{"compound": "monoclinic ordered Zr0.5Ti0.5Se2", "space_group": "P2/m", "system": "uniaxial [010] strain of -1%", "method": "rVV10", "d_max from Se to its first coordination shell [Å]": 2.705, "⟨ε⊥⟩ [%]": 0.241}
{"compound": "Mg3ZnSe4", "space_group": "Amm2", "system": "+2% biaxial strain in the (010) plane", "method": "r2SCAN meta-GGA", "d_max from Se to its first coordination shell [Å]": 2.632, "out-of-plane strain ε⊥ for the (010) orientation [%]": -2.068}
{"compound": "monoclinic Cu2 Ga1 In1 Se2 Te2", "space_group": "C2", "system": "+3% (001) biaxial strain", "method": "r2SCAN meta-GGA", "d_max from Se to its first coordination shell [Å]": 2.662, "out-of-plane strain ε⊥ for the (001) orientation [%]": -1.964}
{"compound": "monoclinic Mg2 S3 Se1 Zn2", "space_group": "Pm", "system": "uniaxial [010] strain of -1.6%", "method": "r2SCAN meta-GGA", "d_max from Se to its first coordination shell [Å]": 2.554, "⟨ε⊥⟩ [%]": 0.490}
{"compound": "Hg2Zn2Se3Te", "space_group": "Cm", "system": "+2.4% biaxial strain in the (001) plane", "method": "r2SCAN meta-GGA", "d_max from Se to its first coordination shell [Å]": 2.712, "out-of-plane strain ε⊥ for the (001) orientation [%]": -2.800}
{"compound": "orthorhombic Cd1 Se4 Te1 Zn4", "space_group": "Imm2", "system": "at a pressure of 1 GPa", "method": "HSE06 hybrid DFT", "d_max from Se to its first coordination shell [Å]": 2.628, "volume strain εV [%]": -1.691}
{"compound": "orthorhombic Be3 Hg1 S2 Se2", "space_group": "Pmm2", "system": "+0.8% (001) biaxial strain", "method": "r2SCAN meta-GGA", "d_max from Se to its first coordination shell [Å]": 2.255, "out-of-plane strain ε⊥ for the (001) orientation [%]": -0.720}
{"compound": "Mo2SeTe3", "space_group": "Pm", "system": "-1.5% uniaxial strain along [100]", "method": "r2SCAN+D3(BJ)", "d_max from Se to its first coordination shell [Å]": 2.521, "⟨ε⊥⟩ [%]": 0.625}
{"compound": "orthorhombic Cu2 Ge1 S1 Se2", "space_group": "Cmc21", "method": "r2SCAN meta-GGA", "d_max from Se to its first coordination shell [Å]": 2.432}
{"compound": "TiSn3Se8", "space_group": "P2/m", "system": "+1.2% uniaxial strain along [100]", "method": "r2SCAN+D3(BJ)", "d_max from Se to its first coordination shell [Å]": 2.755, "⟨ε⊥⟩ [%]": -0.407}
{"compound": "monoclinic indium selenide (InSe)", "space_group": "C2/m", "system": "uniaxial [001] strain of -3%", "method": "HSE06+D3", "d_max from Se to its first coordination shell [Å]": 2.670, "⟨ε⊥⟩ [%]": 0.446}
{"compound": "monoclinic ordered TiS0.5Se1.5", "space_group": "Pm", "system": "uniaxial [100] strain of -1.5%", "method": "rVV10", "d_max from Se to its first coordination shell [Å]": 2.603, "⟨ε⊥⟩ [%]": 0.202}